First-principles data

transition-state theory on r2SCAN+rVV10 gives the reaction O-H* + Sb(OEt)3 → O-Sb(OEt)2* + EtOH (first ligand exchange) on α-cristobalite SiO2(101) surface with a single-silanol density of 4.9 nm⁻² (periodic surface cell, 1.63 nm²) (remark: this method missed its lab check on barriers; a lower path may exist) a log10 of the rate constant in s⁻¹ from the adsorbed state at 100 °C of 5.7, a log10 of the rate constant in s⁻¹ from the adsorbed state at 200 °C of 7.2, a log10 of the rate constant in s⁻¹ from the adsorbed state at 300 °C of 8.1 and a log10 of the rate constant in s⁻¹ from the adsorbed state at 400 °C of 8.8.
transition-state theory on r2SCAN+rVV10 gives the etch step (*O)2(*SiH)SiF + HF(g) + H2O(g) → (*O)2SiF2 + *SiH2 + H2O(g) (HF breaking the Si-Si dimer bond, with H2O as the proton's relay; O inserted in two of its back bonds) on silicon (100)-(2×1) with a single hydrogen on each dimer atom (1.18 nm^2 surface supercell) (remark: this method missed its lab check on barriers) a log10 of the rate constant (s⁻¹) from the adsorbed state at 25 °C of -8.8, a log10 of the rate constant (s⁻¹) from the adsorbed state at 250 °C of -0.5 and a log10 of the rate constant (s⁻¹) from the adsorbed state at 600 °C of 3.8.